Relaxed structures from a DFT study of Mo((CH3)3CN)2(N(CH3)2)2 adsorbed on Mo(110) precovered with 9.1 CO per nm²

They can include metastable forms and reference structures, such as a clean host or a free molecule. Learned potentials proposed many of the starting structures, and made any amorphous part.

A slab (C28H30Mo101N4O16, net moment 0.5 μB), relaxed in rev-vdW-DF2 with the first 50 atoms held:
179
Lattice="13.6343 0 0 -4.5448 12.8545 0 0 0 30" pbc="T T F"
Mo 0 0 6
Mo 2.727 0 6
Mo 5.454 0 6
Mo 8.181 0 6
Mo 10.907 0 6
Mo -0.909 2.571 6
Mo 1.818 2.571 6
Mo 4.545 2.571 6
Mo 7.272 2.571 6
Mo 9.998 2.571 6
Mo -1.818 5.142 6
Mo 0.909 5.142 6
Mo 3.636 5.142 6
Mo 6.363 5.142 6
Mo 9.089 5.142 6
Mo -2.727 7.713 6
Mo 0 7.713 6
Mo 2.727 7.713 6
Mo 5.454 7.713 6
Mo 8.181 7.713 6
Mo -3.636 10.284 6
Mo -0.909 10.284 6
Mo 1.818 10.284 6
Mo 4.545 10.284 6
Mo 7.272 10.284 6
Mo 0.909 1.286 8.226
Mo 3.636 1.286 8.226
Mo 6.363 1.286 8.226
Mo 9.089 1.286 8.226
Mo 11.816 1.286 8.226
Mo 0 3.856 8.226
Mo 2.727 3.856 8.226
Mo 5.454 3.856 8.226
Mo 8.181 3.856 8.226
Mo 10.907 3.856 8.226
Mo -0.909 6.427 8.226
Mo 1.818 6.427 8.226
Mo 4.545 6.427 8.226
Mo 7.272 6.427 8.226
Mo 9.999 6.427 8.226
Mo -1.818 8.998 8.226
Mo 0.909 8.998 8.226
Mo 3.636 8.998 8.226
Mo 6.363 8.998 8.226
Mo 9.089 8.998 8.226
Mo -2.727 11.569 8.226
Mo 0 11.569 8.226
Mo 2.727 11.569 8.226
Mo 5.454 11.569 8.226
Mo 8.181 11.569 8.226
Mo 5.449 0.006 10.433
Mo 8.159 0.011 10.447
Mo 7.281 2.571 10.44
Mo -1.813 5.14 10.432
Mo 3.647 5.122 10.44
Mo 0.927 5.173 10.433
Mo 6.39 5.157 10.432
Mo -2.722 7.701 10.441
Mo -0.014 7.735 10.425
Mo 5.437 7.686 10.404
Mo -0.907 10.277 10.436
Mo 1.806 10.296 10.439
Mo 7.291 10.32 10.415
Mo -1.804 12.84 10.429
Mo 0.016 0.021 10.476
Mo 1.815 2.558 10.468
Mo 4.551 2.569 10.464
Mo 10.001 2.569 10.455
Mo 12.707 2.588 10.457
Mo 9.112 5.129 10.452
Mo 2.723 7.723 10.47
Mo 8.175 7.721 10.509
Mo 4.549 10.274 10.503
Mo 9.996 10.263 10.459
Mo 6.347 12.851 10.458
Mo 0.938 1.291 12.585
Mo 3.626 1.266 12.636
Mo -0.908 6.425 12.636
Mo 1.785 6.42 12.592
Mo 4.56 6.419 12.591
Mo 7.257 6.403 12.584
Mo 3.62 8.993 12.591
Mo 9.095 8.983 12.595
Mo 5.438 11.559 12.593
Mo 8.172 11.559 12.625
Mo 6.377 1.274 12.707
Mo 9.081 1.274 12.69
Mo 11.796 1.276 12.661
Mo -0.026 3.81 12.681
Mo 5.413 3.79 12.683
Mo 2.692 3.919 12.703
Mo 8.156 3.851 12.685
Mo 10.885 3.865 12.712
Mo 10.016 6.411 12.704
Mo -1.807 9 12.689
Mo 0.9 8.99 12.699
Mo -2.711 11.567 12.674
Mo 0.011 11.561 12.658
Mo 2.698 11.566 12.703
Mo 6.354 8.993 12.813
C -0.854 2.679 14.101
C 4.455 2.737 14.094
C 5.483 7.755 14.136
C 7.184 10.24 14.144
C 9.839 0.594 14.45
C 7.242 4.376 14.427
C 1.877 4.555 14.449
C 9.099 7.092 14.373
C 1.718 8.255 14.403
C 3.509 10.82 14.397
C -3.332 12.48 14.36
C -2.568 9.563 14.484
C 6.93 0.768 14.594
C 10.21 4.223 14.597
C -1.207 6.586 14.65
C -0.329 11.786 14.655
O 3.837 1.966 14.84
O 12.383 1.794 14.86
O 4.973 7.059 14.989
O 7.669 10.961 14.994
O 1.017 0.066 15.428
O 10.083 0.27 15.543
O 6.937 4.627 15.528
O 8.734 7.354 15.457
O 2.083 7.938 15.473
O 3.844 10.521 15.481
O 1.597 4.811 15.555
O -2.884 9.691 15.604
O 7.054 0.622 15.742
O 10.025 4.317 15.741
O -1.314 6.64 15.802
O -0.482 11.91 15.796
H -0.218 9.252 16.58
H 1.586 10.911 17.02
H 4.93 1.316 17.222
H 2.364 1.159 17.258
H 9.458 11.332 17.255
C -0.256 9.065 17.671
H 2.311 2.846 17.837
H 4.846 2.987 17.837
H 0.457 8.245 17.877
H -1.269 8.745 17.934
H 9.648 8.878 17.914
C 4.89 1.927 18.132
C 1.47 10.704 18.099
H 7.894 11.424 18.099
C 2.372 1.793 18.154
C 8.982 11.538 18.22
H 2.198 9.913 18.36
N 0.117 10.264 18.394
H -4.437 12.579 18.499
H 5.813 1.761 18.707
H 1.718 11.619 18.651
H 1.483 1.558 18.757
H 8.103 8.978 18.791
C 9.19 9.117 18.884
C 3.651 1.557 18.968
N 3.768 0.164 19.333
C 9.503 10.569 19.289
N -2.696 10.692 19.425
H 9.571 8.412 19.638
Mo -1.057 11.299 19.628
H 3.542 3.455 20.021
C 3.62 2.385 20.266
H 7.777 10.79 20.593
C 8.871 10.89 20.656
H 4.539 2.228 20.85
H 2.756 2.1 20.883
H 9.113 11.919 20.956
H 9.242 10.201 21.429
N -0.555 10.973 21.524
H -1.734 9.234 21.684
H 0.686 12.664 21.702
C -1.074 9.857 22.297
C 0.328 11.821 22.303
H -0.247 9.229 22.677
H 1.202 11.247 22.666
H -1.643 10.222 23.174
H -0.197 12.217 23.195

A slab (C28H30Mo101N4O16, net moment 0.5 μB), relaxed in rev-vdW-DF2 with the first 50 atoms held:
179
Lattice="13.6343 0 0 -4.5448 12.8545 0 0 0 30" pbc="T T F"
Mo 0 0 6
Mo 2.727 0 6
Mo 5.454 0 6
Mo 8.181 0 6
Mo 10.907 0 6
Mo -0.909 2.571 6
Mo 1.818 2.571 6
Mo 4.545 2.571 6
Mo 7.272 2.571 6
Mo 9.998 2.571 6
Mo -1.818 5.142 6
Mo 0.909 5.142 6
Mo 3.636 5.142 6
Mo 6.363 5.142 6
Mo 9.089 5.142 6
Mo -2.727 7.713 6
Mo 0 7.713 6
Mo 2.727 7.713 6
Mo 5.454 7.713 6
Mo 8.181 7.713 6
Mo -3.636 10.284 6
Mo -0.909 10.284 6
Mo 1.818 10.284 6
Mo 4.545 10.284 6
Mo 7.272 10.284 6
Mo 0.909 1.286 8.226
Mo 3.636 1.286 8.226
Mo 6.363 1.286 8.226
Mo 9.089 1.286 8.226
Mo 11.816 1.286 8.226
Mo 0 3.856 8.226
Mo 2.727 3.856 8.226
Mo 5.454 3.856 8.226
Mo 8.181 3.856 8.226
Mo 10.907 3.856 8.226
Mo -0.909 6.427 8.226
Mo 1.818 6.427 8.226
Mo 4.545 6.427 8.226
Mo 7.272 6.427 8.226
Mo 9.999 6.427 8.226
Mo -1.818 8.998 8.226
Mo 0.909 8.998 8.226
Mo 3.636 8.998 8.226
Mo 6.363 8.998 8.226
Mo 9.089 8.998 8.226
Mo -2.727 11.569 8.226
Mo 0 11.569 8.226
Mo 2.727 11.569 8.226
Mo 5.454 11.569 8.226
Mo 8.181 11.569 8.226
Mo 5.438 0.014 10.447
Mo 8.16 0.008 10.449
Mo 7.274 2.568 10.448
Mo 9.994 2.576 10.45
Mo -1.813 5.143 10.444
Mo 3.652 5.126 10.441
Mo 9.113 5.122 10.449
Mo 0.929 5.186 10.431
Mo 6.388 5.154 10.434
Mo -2.721 7.699 10.427
Mo -0.013 7.742 10.418
Mo 5.439 7.688 10.408
Mo -0.912 10.286 10.427
Mo 1.804 10.303 10.45
Mo 7.291 10.309 10.412
Mo 9.992 10.254 10.433
Mo -1.817 12.845 10.431
Mo 0.019 0.009 10.479
Mo 10.893 0 10.453
Mo 1.813 2.555 10.472
Mo 4.542 2.57 10.469
Mo 12.721 2.577 10.457
Mo 2.725 7.732 10.479
Mo 8.18 7.715 10.503
Mo 4.551 10.277 10.504
Mo 11.799 1.29 12.622
Mo 0.005 3.849 12.643
Mo -0.932 6.409 12.645
Mo 1.803 6.439 12.579
Mo 4.568 6.426 12.598
Mo 7.264 6.396 12.582
Mo 3.623 9.01 12.598
Mo 9.102 8.981 12.606
Mo 8.188 11.531 12.573
Mo 5.455 11.555 12.595
Mo 0.941 1.2 12.671
Mo 3.576 1.262 12.693
Mo 6.398 1.31 12.704
Mo 9.101 1.27 12.692
Mo 5.424 3.792 12.696
Mo 10.886 3.84 12.721
Mo 2.729 3.934 12.688
Mo 8.178 3.871 12.692
Mo 10.025 6.437 12.708
Mo -1.83 9.025 12.657
Mo 0.87 8.994 12.686
Mo -2.697 11.54 12.675
Mo -0.025 11.604 12.684
Mo 2.697 11.58 12.692
Mo 6.36 8.978 12.803
C -0.509 2.498 13.971
C 4.511 2.697 14.102
C 5.456 7.789 14.144
C 7.264 10.177 14.159
C 10.058 0.657 14.369
C 7.253 4.481 14.397
C 9.234 7.194 14.408
C 1.706 8.288 14.384
C 3.613 10.906 14.364
O 13.106 1.353 14.525
C 2.169 4.628 14.502
C 7.115 0.966 14.575
C 10.157 4.241 14.572
C -0.823 5.907 14.611
C 0.556 11.303 14.615
C -1.503 8.948 14.674
C -2.755 12.04 14.654
O 3.931 1.868 14.832
O 4.93 7.089 14.985
O 7.732 10.777 15.092
O 10.412 0.376 15.452
O 6.944 4.775 15.49
O 8.909 7.506 15.492
O 2.027 8.024 15.482
O 3.971 10.652 15.453
O 1.994 4.917 15.617
O 7.297 0.879 15.722
O 9.981 4.36 15.72
O -0.801 5.725 15.757
O -1.397 8.925 15.827
O 0.741 11.208 15.757
O -2.76 12.264 15.79
H 0.075 3.399 16.812
H 0.838 1.782 16.883
H 10.857 6.953 17.233
H 12.755 1.978 17.324
H 10.227 2.284 17.404
C 0.112 2.451 17.368
H 8.384 4.03 17.766
H -0.33 7.141 17.767
H 9.131 1.018 18.009
C 9.883 1.763 18.307
H 1.965 4.27 18.315
C 10.671 6.89 18.319
H 2.668 2.634 18.406
H 7.309 2.755 18.389
H 9.76 6.306 18.488
C 8.08 3.488 18.671
H 10.518 7.925 18.68
H 10.739 1.237 18.755
C 0.53 2.707 18.825
C -0.599 7.039 18.834
C 1.942 3.32 18.868
N -1.829 6.279 18.985
H 1.195 0.667 19.186
H -0.725 8.059 19.243
C 9.283 2.764 19.302
N -0.387 3.644 19.425
H 7.642 4.204 19.381
H 0.232 6.547 19.356
H 13.118 0.96 19.603
C 0.494 1.393 19.625
N 10.267 3.764 19.657
H 2.25 3.508 19.907
Mo 11.819 4.537 19.951
H 8.093 1.283 20.357
C 8.853 2.043 20.591
H 0.778 1.569 20.672
H 9.715 1.546 21.059
H 8.425 2.756 21.31
H 0.462 4.621 21.937
N -1.636 4.793 21.916
H 9.923 4.957 22.242
C -0.372 4.77 22.631
C 10.862 4.959 22.806
H -0.215 5.719 23.177
H -0.363 3.954 23.38
H 10.939 5.912 23.363
H 10.829 4.142 23.553

A slab (C28H30Mo101N4O16, net moment 0.3 μB), relaxed in rev-vdW-DF2 with the first 50 atoms held:
179
Lattice="13.6343 0 0 -4.5448 12.8545 0 0 0 30" pbc="T T F"
Mo 0 0 6
Mo 2.727 0 6
Mo 5.454 0 6
Mo 8.181 0 6
Mo 10.907 0 6
Mo -0.909 2.571 6
Mo 1.818 2.571 6
Mo 4.545 2.571 6
Mo 7.272 2.571 6
Mo 9.998 2.571 6
Mo -1.818 5.142 6
Mo 0.909 5.142 6
Mo 3.636 5.142 6
Mo 6.363 5.142 6
Mo 9.089 5.142 6
Mo -2.727 7.713 6
Mo 0 7.713 6
Mo 2.727 7.713 6
Mo 5.454 7.713 6
Mo 8.181 7.713 6
Mo -3.636 10.284 6
Mo -0.909 10.284 6
Mo 1.818 10.284 6
Mo 4.545 10.284 6
Mo 7.272 10.284 6
Mo 0.909 1.286 8.226
Mo 3.636 1.286 8.226
Mo 6.363 1.286 8.226
Mo 9.089 1.286 8.226
Mo 11.816 1.286 8.226
Mo 0 3.856 8.226
Mo 2.727 3.856 8.226
Mo 5.454 3.856 8.226
Mo 8.181 3.856 8.226
Mo 10.907 3.856 8.226
Mo -0.909 6.427 8.226
Mo 1.818 6.427 8.226
Mo 4.545 6.427 8.226
Mo 7.272 6.427 8.226
Mo 9.999 6.427 8.226
Mo -1.818 8.998 8.226
Mo 0.909 8.998 8.226
Mo 3.636 8.998 8.226
Mo 6.363 8.998 8.226
Mo 9.089 8.998 8.226
Mo -2.727 11.569 8.226
Mo 0 11.569 8.226
Mo 2.727 11.569 8.226
Mo 5.454 11.569 8.226
Mo 8.181 11.569 8.226
Mo 0.003 0.008 10.444
Mo 5.446 0.002 10.44
Mo 1.826 2.565 10.444
Mo 7.275 2.572 10.445
Mo -1.81 5.135 10.431
Mo 3.651 5.137 10.443
Mo 0.929 5.169 10.438
Mo 6.392 5.157 10.428
Mo -2.715 7.7 10.443
Mo -0.013 7.734 10.421
Mo 5.433 7.69 10.406
Mo -0.892 10.27 10.444
Mo 1.802 10.3 10.447
Mo 7.271 10.287 10.369
Mo 8.157 0.014 10.453
Mo 10.897 0.009 10.484
Mo 4.544 2.568 10.461
Mo 9.989 2.579 10.451
Mo 12.724 2.568 10.473
Mo 9.112 5.127 10.452
Mo 2.717 7.73 10.473
Mo 8.182 7.717 10.494
Mo 4.547 10.288 10.494
Mo 10.002 10.27 10.48
Mo -1.828 12.836 10.454
Mo 3.609 1.27 12.642
Mo 11.799 1.29 12.614
Mo -0.916 6.41 12.641
Mo 1.787 6.42 12.594
Mo 4.561 6.432 12.584
Mo 7.26 6.411 12.579
Mo 3.623 9.007 12.592
Mo 9.088 8.983 12.603
Mo -2.717 11.527 12.588
Mo 5.457 11.572 12.611
Mo 0.93 1.267 12.656
Mo 6.387 1.286 12.704
Mo 9.09 1.287 12.704
Mo -0.028 3.795 12.683
Mo 5.408 3.803 12.672
Mo 10.886 3.842 12.714
Mo 2.689 3.916 12.699
Mo 8.15 3.865 12.684
Mo 10.015 6.405 12.697
Mo -1.805 8.972 12.687
Mo 0.908 8.984 12.708
Mo 6.36 9.002 12.746
Mo -0.013 11.555 12.68
Mo 2.704 11.581 12.705
Mo 8.215 11.608 12.663
C 4.453 2.754 14.078
C 5.534 7.796 14.139
C 9.146 12.657 14.089
C 7.046 10.091 14.342
C 10.088 0.734 14.38
C -0.867 3.152 14.422
C 7.199 4.362 14.414
C 1.878 4.568 14.445
C 9.059 7.021 14.37
C 1.782 8.264 14.391
C -2.759 9.514 14.382
C 3.613 10.876 14.37
C 7.11 0.836 14.548
C -0.842 11.93 14.501
C 10.085 4.173 14.556
C -1.243 6.49 14.655
O 0.681 0.556 14.841
O 3.852 1.964 14.821
O 5.093 7.17 15.068
O 4.004 10.603 15.444
O 10.48 0.494 15.46
O 12.586 2.825 15.534
O 6.886 4.599 15.516
O 8.675 7.257 15.453
O 2.178 7.949 15.451
O -3.191 9.73 15.452
O 7.204 10.358 15.477
O 1.631 4.833 15.558
O -1.265 12.075 15.577
O 7.303 0.725 15.694
O 9.884 4.255 15.7
O -1.369 6.5 15.806
H -0.457 9.296 16.006
H 1.232 10.999 16.017
H 9.509 11.621 16.804
H 5.14 1.76 16.966
H 2.537 1.642 17.084
C -0.407 9.221 17.116
C 1.313 10.898 17.123
H 0.314 8.411 17.336
H 2.095 10.137 17.304
H -1.398 8.949 17.496
H 1.632 11.861 17.538
N 0.044 10.477 17.67
H 8.031 12.117 17.665
C 9.128 12.06 17.733
H 0.441 0.222 17.829
H 5.106 3.337 17.797
C 5.137 2.247 17.949
H 2.576 3.245 17.864
H 9.328 9.304 17.855
C 2.613 2.161 18.049
H 6.073 1.991 18.467
H 1.745 1.885 18.665
H 7.868 9.813 18.734
C 3.918 1.786 18.767
C 8.967 9.772 18.78
N 4.01 0.352 18.924
C 9.541 11.192 18.93
N -2.65 11.089 18.985
Mo -0.942 11.5 19.087
H 9.26 9.142 19.633
H 3.896 3.516 20.085
C 3.953 2.42 20.17
C 9.058 11.83 20.245
H 7.961 11.905 20.242
H -4.155 12.839 20.358
H 4.885 2.16 20.691
H 3.102 2.069 20.771
N -0.336 10.944 20.891
H 1.181 12.4 21.022
H -1.768 9.411 21.086
H 9.366 11.222 21.109
C 0.745 11.589 21.616
C -0.953 9.872 21.654
H -0.208 9.092 21.901
H 1.541 10.86 21.858
H -1.358 10.258 22.61
H 0.378 12.007 22.574

A slab (C28H30Mo101N4O16, net moment 0.5 μB), relaxed in rev-vdW-DF2 with the first 50 atoms held:
179
Lattice="13.6343 0 0 -4.5448 12.8545 0 0 0 30" pbc="T T F"
Mo 0 0 6
Mo 2.727 0 6
Mo 5.454 0 6
Mo 8.181 0 6
Mo 10.907 0 6
Mo -0.909 2.571 6
Mo 1.818 2.571 6
Mo 4.545 2.571 6
Mo 7.272 2.571 6
Mo 9.998 2.571 6
Mo -1.818 5.142 6
Mo 0.909 5.142 6
Mo 3.636 5.142 6
Mo 6.363 5.142 6
Mo 9.089 5.142 6
Mo -2.727 7.713 6
Mo 0 7.713 6
Mo 2.727 7.713 6
Mo 5.454 7.713 6
Mo 8.181 7.713 6
Mo -3.636 10.284 6
Mo -0.909 10.284 6
Mo 1.818 10.284 6
Mo 4.545 10.284 6
Mo 7.272 10.284 6
Mo 0.909 1.286 8.226
Mo 3.636 1.286 8.226
Mo 6.363 1.286 8.226
Mo 9.089 1.286 8.226
Mo 11.816 1.286 8.226
Mo 0 3.856 8.226
Mo 2.727 3.856 8.226
Mo 5.454 3.856 8.226
Mo 8.181 3.856 8.226
Mo 10.907 3.856 8.226
Mo -0.909 6.427 8.226
Mo 1.818 6.427 8.226
Mo 4.545 6.427 8.226
Mo 7.272 6.427 8.226
Mo 9.999 6.427 8.226
Mo -1.818 8.998 8.226
Mo 0.909 8.998 8.226
Mo 3.636 8.998 8.226
Mo 6.363 8.998 8.226
Mo 9.089 8.998 8.226
Mo -2.727 11.569 8.226
Mo 0 11.569 8.226
Mo 2.727 11.569 8.226
Mo 5.454 11.569 8.226
Mo 8.181 11.569 8.226
Mo 5.434 0.016 10.444
Mo 8.154 0.006 10.442
Mo 7.28 2.568 10.444
Mo 12.719 2.572 10.436
Mo -1.814 5.137 10.432
Mo 3.663 5.128 10.442
Mo 0.945 5.195 10.408
Mo 6.395 5.152 10.434
Mo -2.718 7.695 10.437
Mo -0.014 7.743 10.423
Mo 5.442 7.685 10.407
Mo -0.916 10.292 10.442
Mo 1.8 10.305 10.445
Mo 7.29 10.303 10.411
Mo 9.993 10.257 10.446
Mo 6.338 12.831 10.434
Mo 0.021 0.017 10.488
Mo 2.718 0.001 10.452
Mo 1.818 2.563 10.469
Mo 4.542 2.57 10.463
Mo 10.002 2.575 10.456
Mo 9.122 5.124 10.459
Mo 2.726 7.736 10.472
Mo 8.184 7.713 10.508
Mo 4.545 10.272 10.501
Mo 11.763 1.234 12.587
Mo 0.063 3.941 12.562
Mo 1.823 6.448 12.582
Mo 4.572 6.42 12.598
Mo 7.271 6.395 12.585
Mo -0.903 6.456 12.629
Mo 3.633 9.005 12.593
Mo 9.105 8.974 12.593
Mo 5.439 11.549 12.586
Mo 8.17 11.51 12.596
Mo 0.842 1.273 12.723
Mo 3.573 1.275 12.66
Mo 6.375 1.3 12.697
Mo 9.083 1.264 12.686
Mo 5.425 3.79 12.69
Mo 8.189 3.85 12.684
Mo 2.729 3.912 12.702
Mo 10.032 6.409 12.708
Mo -1.825 9.02 12.681
Mo 0.896 9.001 12.688
Mo -2.711 11.597 12.7
Mo -0.028 11.577 12.686
Mo 2.696 11.583 12.691
Mo 10.947 3.815 12.786
Mo 6.364 8.983 12.817
C -0.917 2.715 13.827
C 4.544 2.662 14.096
C 5.484 7.765 14.151
C 7.224 10.209 14.157
C 9.986 0.745 14.427
O 13.003 1.592 14.44
C 7.279 4.424 14.4
C 1.795 4.567 14.376
C 9.121 7.093 14.379
C 1.751 8.244 14.36
C 3.619 10.89 14.352
C -2.473 9.563 14.534
C -2.86 12.467 14.528
C 7.02 0.804 14.553
C 10.242 4.25 14.634
C -1.185 6.66 14.647
C 0.515 11.052 14.579
O 3.969 1.859 14.854
O 4.988 7.075 15.017
O 7.726 10.912 15.008
O 2.1 7.949 15.442
O 3.971 10.626 15.441
O 10.329 0.521 15.521
O 6.978 4.694 15.502
O 1.414 4.845 15.453
O 8.755 7.358 15.462
O -2.907 12.813 15.64
O 7.161 0.656 15.7
O -2.73 9.665 15.667
O 0.696 10.879 15.715
O 10.047 4.397 15.771
O -1.28 6.727 15.798
H 4.273 4.412 16.261
H 2.578 2.597 16.847
H 8.048 2.773 17.113
C 4.224 4.726 17.322
H 3.447 5.51 17.387
H -0.596 12.639 17.426
H 5.196 5.148 17.6
H 9.624 2.517 17.905
C 2.586 3.017 17.87
H 1.798 3.79 17.92
H 8.061 5.207 17.925
H 1.916 12.6 17.965
C 8.534 2.478 18.052
N 3.886 3.597 18.169
H -0.748 11.039 18.198
H 8.245 1.445 18.283
C -0.777 12.123 18.379
H 2.348 2.209 18.572
H 9.62 4.936 18.737
H -1.781 12.393 18.736
H 1.745 11.027 18.782
C 8.529 4.872 18.86
C 1.691 12.117 18.925
C 8.116 3.425 19.186
N 6.679 3.395 19.342
C 0.293 12.519 19.415
N 4.755 1.094 19.593
Mo 5.03 2.836 19.61
H 8.225 5.551 19.671
H 2.454 12.414 19.66
H 9.847 3.006 20.435
C 8.75 2.975 20.515
H 0.021 10.761 20.664
H 8.444 1.947 20.756
C -0.011 11.855 20.77
H -1.011 12.14 21.126
H 8.439 3.637 21.337
H 5.699 5.211 21.31
N 4.476 3.497 21.402
H 0.732 12.158 21.522
H 3.186 1.885 21.816
C 4.994 4.72 21.991
H 4.171 5.424 22.216
C 3.541 2.813 22.277
H 2.669 3.457 22.498
H 5.514 4.503 22.945
H 4.021 2.568 23.245

A slab (C28H30Mo101N4O16), relaxed in rev-vdW-DF2 with the first 50 atoms held:
179
Lattice="13.6343 0 0 -4.5448 12.8545 0 0 0 30" pbc="T T F"
Mo 0 0 6
Mo 2.727 0 6
Mo 5.454 0 6
Mo 8.181 0 6
Mo 10.907 0 6
Mo -0.909 2.571 6
Mo 1.818 2.571 6
Mo 4.545 2.571 6
Mo 7.272 2.571 6
Mo 9.998 2.571 6
Mo -1.818 5.142 6
Mo 0.909 5.142 6
Mo 3.636 5.142 6
Mo 6.363 5.142 6
Mo 9.089 5.142 6
Mo -2.727 7.713 6
Mo 0 7.713 6
Mo 2.727 7.713 6
Mo 5.454 7.713 6
Mo 8.181 7.713 6
Mo -3.636 10.284 6
Mo -0.909 10.284 6
Mo 1.818 10.284 6
Mo 4.545 10.284 6
Mo 7.272 10.284 6
Mo 0.909 1.286 8.226
Mo 3.636 1.286 8.226
Mo 6.363 1.286 8.226
Mo 9.089 1.286 8.226
Mo 11.816 1.286 8.226
Mo 0 3.856 8.226
Mo 2.727 3.856 8.226
Mo 5.454 3.856 8.226
Mo 8.181 3.856 8.226
Mo 10.907 3.856 8.226
Mo -0.909 6.427 8.226
Mo 1.818 6.427 8.226
Mo 4.545 6.427 8.226
Mo 7.272 6.427 8.226
Mo 9.999 6.427 8.226
Mo -1.818 8.998 8.226
Mo 0.909 8.998 8.226
Mo 3.636 8.998 8.226
Mo 6.363 8.998 8.226
Mo 9.089 8.998 8.226
Mo -2.727 11.569 8.226
Mo 0 11.569 8.226
Mo 2.727 11.569 8.226
Mo 5.454 11.569 8.226
Mo 8.181 11.569 8.226
Mo 10.928 0.03 10.441
Mo 1.817 2.576 10.398
Mo 4.517 2.574 10.449
Mo 3.65 5.13 10.45
Mo 9.08 5.137 10.434
Mo 11.8 5.146 10.441
Mo 6.371 5.168 10.443
Mo 2.721 7.672 10.414
Mo 5.468 7.746 10.436
Mo 10.903 7.714 10.434
Mo -0.903 10.29 10.449
Mo 4.559 10.284 10.377
Mo 9.076 12.828 10.411
Mo 2.734 0.002 10.489
Mo 5.479 0.005 10.468
Mo -0.907 2.575 10.495
Mo 7.247 2.56 10.457
Mo 9.97 2.57 10.464
Mo 0.907 5.128 10.479
Mo -0.027 7.724 10.466
Mo 8.167 7.733 10.492
Mo -3.619 10.273 10.474
Mo 1.799 10.257 10.456
Mo 7.272 10.295 10.466
Mo 3.656 12.846 10.469
Mo 3.647 1.312 12.576
Mo 6.354 1.315 12.595
Mo 9.076 1.296 12.609
Mo 11.798 1.275 12.603
Mo 0.003 3.858 12.602
Mo 9.984 6.434 12.647
Mo 1.821 6.463 12.576
Mo 7.26 6.454 12.61
Mo 0.949 9.01 12.591
Mo 3.673 8.976 12.631
Mo 9.066 9.009 12.632
Mo -2.728 11.592 12.622
Mo 8.206 11.569 12.606
Mo 0.911 1.286 12.75
Mo 2.722 3.8 12.68
Mo 5.49 3.84 12.676
Mo 10.88 3.847 12.691
Mo 8.162 3.87 12.695
Mo -0.902 6.431 12.696
Mo 4.497 6.351 12.655
Mo 2.806 11.61 12.717
Mo 5.528 11.569 12.656
Mo -1.817 8.993 12.761
Mo 6.35 8.964 12.831
Mo 0.033 11.587 12.789
C 3.874 5.102 14.073
C 4.463 10.272 14.099
C 2.882 7.994 14.221
C 6.177 12.644 14.25
C -4.254 12.827 14.201
C 7.674 0.01 14.286
C 0.06 5.674 14.312
C 11.791 3.233 14.385
C -0.836 8.296 14.415
C -2.701 9.9 14.363
C 1.055 10.806 14.372
C -0.81 12.515 14.386
C 1.281 2.259 14.488
C 6.028 3.171 14.503
C 8.926 3.47 14.53
H 7.835 6.616 14.538
C 10.482 6.172 14.603
H 8.824 8.752 14.675
O 3.163 4.386 14.801
N 6.727 8.44 14.995
H 6.053 6.417 15.088
C 6.966 7.016 15.193
O 2.614 7.734 15.347
C 7.966 9.126 15.336
H 7.879 10.217 15.294
O 4.541 10.324 15.336
O 9.112 12.443 15.297
O 10.89 0.178 15.356
O 7.835 0.407 15.385
O 0.425 5.423 15.399
O 3.444 0.024 15.463
O 12.109 3.016 15.489
O -0.489 8.212 15.531
O -2.912 10.172 15.49
O 1.353 10.526 15.475
O 1.386 2.51 15.62
O 6.122 2.882 15.63
O 9.118 3.298 15.668
O 10.649 6.104 15.752
H 7.408 6.802 16.182
H 8.351 8.844 16.334
H 4.275 4.825 16.918
Mo 5.201 9.01 16.947
H 6.716 5.059 17.308
N 5.109 7.353 17.523
H 8.886 11.114 17.543
H 2.533 11.505 17.574
H 4.299 11.678 17.723
H 1.515 9.279 17.753
N 3.579 9.692 17.831
N 6.441 9.899 17.817
C 4.082 5.183 17.936
H 3.084 5.642 17.951
H 2.553 7.867 18.05
H 7.598 12.262 17.977
C 3.431 11.116 18.086
C 6.547 5.508 18.296
C 2.426 8.93 18.271
C 5.165 6.181 18.379
H 8.845 8.738 18.441
C 8.225 11.442 18.356
H 7.353 6.223 18.515
H 4.076 4.311 18.607
C 7.354 10.283 18.87
H 6.598 4.694 19.034
H 3.309 11.297 19.172
H 8.853 11.825 19.174
C 8.239 9.097 19.287
H 2.267 9.071 19.359
H 7.627 8.264 19.659
C 4.902 6.638 19.827
H 5.912 11.635 19.799
H 3.917 7.115 19.913
H 8.929 9.406 20.086
C 6.506 10.751 20.069
H 5.666 7.358 20.153
H 5.822 9.954 20.396
H 4.929 5.768 20.5
H 7.167 11.017 20.907
